Compound  Space group  System  Functional  Remark  Result
reaction Ti(N(CH3)2)2(C2H5)Cl* → Ti(N(CH3)2)2(C2H4)Cl* + H* on Al-terminated γ-TiAl(110)  -  -  r2SCAN+rVV10//rev-vdW-DF2  the same calculation in rev-vdW-DF2 missed its lab check; the slab's lower magnetic state isn't used; further bonds break past the saddle  reaction barrier measured from the adsorbed reactant 0.63 eV
atomic Ti adsorbed on Si-terminated C54-TiSi2(111) precovered with 2.2 Ti(Cp) per nm²  -  slab area 1.82 × 10⁻¹⁴ cm² per cell  rev-vdW-DF2  this method missed its lab check on clean surfaces; the program warned about an electronic state; the clean surface's cell may differ in width  ΔE_ads relative to the clean surface (positive = weaker adsorption) 0.34 eV
thermal ALD of RuSi on Ru/Si-terminated CsCl-type RuSi(110) from Ru(dmbd)(CO)3, then SiH4  -  doses: 10 Pa for 2 s then 100 Pa for 10 s, with 5 s purges, dmbd: 2,3-dimethylbutadiene  a mean-field microkinetic model on rev-vdW-DF2 (worse than guessing on published processes)  this model missed its lab check; growth from the precursor alone may be false; the model has no sink for the precursor's carbon, so any that stays limits growth; no growth of RuSi, with solid C favoured; that may be false, as this functional puts deposition too far uphill; not yet steady  net Ru growth per cycle at 300 °C 0.012 atoms/nm²; net Si growth per cycle at 300 °C 0.018 atoms/nm²
α-cristobalite SiO2(101) with 4.9 single silanols per nm²  -  band of the antisymmetric N-H stretch of NH2 bonded to Hf and N (one mode per cell) at the reacting site after the step O-HfCl3* + N2H4 → O-HfCl2(NHNH2)* + HCl (earlier: HfCl4 binds at O-H and loses Cl as HCl), 1.6 nm² cell  PBEsol  not checked against measurements; the product may have lower forms; rough, from few k-points  IIR per cell (in-plane, x + y) 27 km/mol
Ru(0001)-(2×2) with 0.25 ML of O in hcp sites  -  surface O atom (bonded to Ru, and to Si of the adsorbate; 0.8 Å above the adsorbate-free surface's top heavy atom) beside reacted SiH2(NMe2)2 (split into C4H12N2Si (on O and Ru) and 2 × H (on Ru)), coverage 0.99 × 10¹⁴ cm⁻²  r2SCAN on r2SCAN+rVV10 geometries  other products may be lower  Bader effective charge of oxygen in the ground state -1.32 e; net Bader charge of the core-ionized oxygen atom, core-hole charge included -0.85 e
gas-phase EI fragmentation IrH(CO)₄ + e⁻ → [Ir(CO)₄]⁺ + H + 2e⁻  -  -  r2SCAN-D4//ωB97X-D3(BJ)  not checked against measurements  thermodynamic threshold energy at 0 K 10.23 eV
Si₄O₅N₂/Si(001)  -  Si atom (bonded to 4 Si at 2.34 to 2.58 Å; 0.7 Å from the defect's centre; 4.5 Å into the Si from the interface) at a Si vacancy (charge -1; spin moment 1 μB; 5.1 Å into the Si from the interface) in a stack  HSE06 ΔSCF  atoms' shifts narrowly missed their lab check; one small model of the interface; the mean of any spin-split line; atoms move off their sites; the defect has rebonded away from its first site; includes a move of the unpaired electrons, which photoemission may not show; the frozen core made Si's shifts 12% too large in test molecules  Si 2p CLS vs. the average BE inside defect-free Si -0.29 eV
AlN  -  complex of the N vacancy and Mg on the Al site, q = 0  r2SCAN  such values missed their lab check  initial-state N 1s core-level binding energy shift relative to the pristine crystal, averaged over 2 atoms at 2.5 Å from the defect center (lower value of 2 inequivalent site types at that distance) -0.66 eV; initial-state ΔEB(N 1s) w.r.t. perfect crystal (one atom at r = 2.5 Å from defect center, higher-valued of 2 site types at this r) -0.53 eV; ΔEB(N 1s) w.r.t. perfect bulk (initial-state approx., 1 atom, 2.9 Å from defect center) 0.28 eV; N 1s ΔBE (initial state, defective minus perfect crystal, 2-atom average at 3.2 Å from the defect center) 0.21 eV; N 1s ΔBE (initial state, defective minus perfect crystal, 2-atom average at 3.7 Å from the defect center) 0.27 eV
CoSi₂  Fm3̄m  B on the Si site  r2SCAN  not checked against measurements  formation energy relative to the most stable B site in the extreme Co-rich limit, where a native defect has zero formation energy 0.80 eV; formation energy relative to the most stable B site in the extreme Si-rich limit, where a native defect has zero formation energy 2.21 eV; defect formation energy relative to the lowest-energy B site, with chemical potentials halfway between their extremes 1.51 eV
α-In₂Se₃-like monolayer Ga₂Se₃  -  with -1% biaxial strain applied, after relaxing an initially polar structure, 4-fold metal sites below 6-fold metal sites  LDA  not checked against measurements  VBM relative to the vacuum level above -6.076 eV; conduction band edge with respect to the vacuum level above the slab -5.072 eV
thermal ALD of Ni2Si on Ni-terminated δ-Ni2Si(100) (axes b < a < c) from Ni(EtCp)2, then SiH3N(CH3)2  -  doses: 10 Pa for 2 s then 100 Pa for 10 s, with 5 s purges  a mean-field microkinetic model on optB88-vdW//rev-vdW-DF2 (worse than guessing on published processes)  this model missed its lab check; growth from the precursor alone may be false; the model has no sink for the precursor's carbon, so any that stays limits growth; saturation is unsure, as dense layers rebuild the surface; no growth of Ni2Si, with solid C favoured; that may be false, as this functional puts deposition too far uphill; not yet steady  net Ni growth per cycle at 100 °C 0.00 atoms/nm²; net Si growth per cycle at 100 °C 0.0056 atoms/nm²; net Ni growth per cycle at 200 °C 0.12 atoms/nm²; net Si growth per cycle at 200 °C 0.24 atoms/nm²
the gas-phase reaction NiI2 + NH3 → NiI(NH2) + HI  -  -  CCSD(T)//PBE0-D3(BJ)  not checked against measurements; the program warned about an electronic state  ΔH(298 K) of reaction 82.7 kJ/mol
Rh(CH₂CHCH₂)₃* + O* → Rh(CH₂CHCH₂)₂(CH₂CHCH)* + OH* over Rh(111) at an O precoverage of 5.1 per nm²  -  slab area 1.57 × 10⁻¹⁴ cm² per cell  harmonic transition-state theory on RPBE//rev-vdW-DF2  may be too fast, as any rise to the separated fragments isn't counted  log10 of the forward rate constant in s⁻¹ at 200 °C, per site at unit coverages 4.4; log10 of the forward rate constant in s⁻¹ at 300 °C, per site at unit coverages 5.9; log10 of the forward rate constant in s⁻¹ at 400 °C, per site at unit coverages 6.9
YCoGe2  Cmcm  r2SCAN structure, axes c < a < b  r2SCAN+SOC + Boltzmann transport with a constant mean free path  not checked against measurements  transverse orbital magnetoresistance Δρ/ρ at Bλ = 100 T nm (averaged over three axes) 1.4 %; transverse orbital magnetoresistance Δρ/ρ at Bλ = 1000 T nm (averaged over three axes) 37 %; three-axis-averaged longitudinal orbital magnetoresistance at Bλ = 100 T·nm 0.62 %; three-axis-averaged longitudinal orbital magnetoresistance at Bλ = 1000 T·nm 17 %
wurtzite Al0.75Sc0.25N with Y on 16.7% of the cation sites  -  (0001) film at -1% biaxial strain, one quasi-random Al28Sc12Y8N48 cell, single domain  r2SCAN  not checked against measurements  C11 268 GPa; C12 146 GPa; C13 128 GPa; C33 211 GPa; C44 82 GPa
Si₂₇C₁₈O₄₅H₅₄ supercell representing low-k OSG (SiCOH) with 2 terminal methyls per 3 Si  -  reaction Si-O + HCl → Si-Cl + H-O of one molecule with one Si-O bond, averaged over 3 representative bonds  r2SCAN on r2SCAN+rVV10 geometries  the same calculation in r2SCAN+rVV10 missed its lab check on reaction energies; the glass is a bond-switching model  ΔEr with respect to the isolated gas molecule and the empty glass host (exothermic if < 0) 0.70 eV